First-principles data

r2SCAN meta-GGA gives an O atom (bonded to 1 In, 2 Ga and 1 Zn; 3.36 Å from the defect) at an O vacancy (charge +2; the missing O was bonded to 4 Zn; nearest metals Zn at 2.2 Å, Zn at 2.5 Å, Zn at 2.6 Å, Ga at 3.3 Å and Ga at 3.6 Å) in a-InGaZnO (In:Ga:Zn = 1:1:2) (remark: such values missed their lab check; a learned potential made the glass) a ¹⁷O NMR quadrupolar coupling parameter C_Q of 2.14 MHz and an EFG tensor asymmetry of 0.27.

LAK on r2SCAN geometries gives an O atom (bonded to 1 In, 1 Ga and 1 Zn; 3.71 Å from the defect) at an O vacancy holding one H (charge -1; as H on metal; the missing O was bonded to 1 In, 1 Ga and 1 Zn; nearest metals Ga at 1.7 Å, In at 2.0 Å, Zn at 2.2 Å, Ga at 3.2 Å and Ga at 3.7 Å) in amorphous In-Ga-Zn oxide (In:Ga:Zn = 1:4:1) (remark: such values missed their lab check; a learned potential made the glass; metals trap two of the electrons, and in HSE06 such forms are almost never as stable as charge +1) a ¹⁷O NMR quadrupolar coupling parameter C_Q of 4.07 MHz.

HSE06 on r2SCAN geometries predicts that an O atom (bonded to 4 In at 2.11 to 2.41 Å) in a-In2O3 (non-defective cell, melt-quench realization 6) (remark: such values missed their lab check; a learned potential made the glass) has a ¹⁷O NMR quadrupolar coupling parameter C_Q of 4.00 MHz.

LAK on r2SCAN geometries gives an O atom (bonded to 1 In, 1 Ga and 2 Zn; 3.83 Å from the defect) at an O vacancy holding one H (charge +1; as H on metal; the missing O was bonded to 2 In and 2 Zn; nearest metals Zn at 1.8 Å, In at 2.0 Å, In at 2.5 Å, Zn at 2.7 Å and In at 3.5 Å) in amorphous In-Ga-Zn oxide (In:Ga:Zn = 2:1:3) (remark: such values missed their lab check; a learned potential made the glass) a ¹⁷O NMR quadrupolar coupling parameter C_Q of -2.70 MHz.